{"compound": "m-hafnium dioxide", "system": "V_O–C_O, at O sites with 4 Hf neighbors (average 2.20 Å) and 3 Hf neighbors (average 2.08 Å), spin moment 0 μB in the 0 charge state and 1 μB in the -1 charge state", "method": "DD-r2SCAN", "remark": "such barriers missed their lab check, and real ones can be far lower", "electron capture barrier Eb (classical, CCD, initial charge state q = 0) [eV]": 0.08, "Marcus activation energy for electron capture by the defect in charge state 0 [eV]": 0.06}
{"compound": "α-cristobalite SiO₂(101) surface with 4.9 single silanol groups per nm²", "system": "band of the O-H stretch of OH bonded to Hf (2 modes per cell) at the reacting site before the step O-Hf(NEtMe)(OH)2* + H2O → O-Hf(OH)3* + HNEtMe (earlier: Hf(NEtMe)4 binds at O-H and loses NEtMe as HNEtMe, then H2O replaces the grafted group's NEtMe with OH, releasing HNEtMe (twice)), 1.6 nm² per periodic cell", "method": "DFT-PBEsol", "remark": "such values missed their lab check in r2SCAN+rVV10", "harmonic freq. (intensity-weighted avg.) [1/cm]": 3738}